DFT results

formula & space group & method & formation energy [eV per atom] \\
\hline
MgCa$_{2}$Li$_{4}$Si$_{2}$N$_{6}$ & C2/m & DFT-r2SCAN & -1.1 \\
CoMnP$_{2}$ & Pmn2$_{1}$ & DFT-r2SCAN & -0.5 \\
Mo$_{2}$Ba$_{3}$O$_{8}$ & C2 & r2SCAN+U & -2.6 \\
InAu$_{2}$Th & Fm$\bar{3}$m & DFT-r2SCAN & -0.7 \\
Bi4MnFe3O12 & P1 & DFT-HSE06 & -1.4 \\
Ca$_{4}$YO$_{10}$B$_{3}$ & Cm & DFT-r2SCAN & -3.2 \\
BaSi2-type BaGe$_{2}$ & - & DFT-r2SCAN & -0.6 \\
Mg$_{2}$Si$_{5}$N$_{8}$ & Cc & r2SCAN+rVV10 & -1.3 \\
CaBaSi & Pnma & DFT-HSE06 & -0.5 \\
SnHgCu$_{2}$Te$_{3}$Se & Cm & DFT-r2SCAN & -0.2 \\
V$_{2}$Si$_{4}$O$_{11}$ & P$\bar{1}$ & DFT-HSE06 & -2.8 \\
quadruple perovskite Ti$_{4}$Cu$_{3}$CaO$_{12}$ & - & DFT-HSE06 & -2.5 \\
Zr4CuGe & P4/mcc & DFT-r2SCAN & -0.4 \\
CoRe$_{3}$Er$_{2}$ & P6$_{3}$/mmc & DFT-r2SCAN & -0.2 \\
AlInMgTe$_{4}$ & I$\bar{4}$ & DFT-r2SCAN & -0.7 \\
GeTe2 & P-3m1 & r2SCAN+rVV10 & 0.1 \\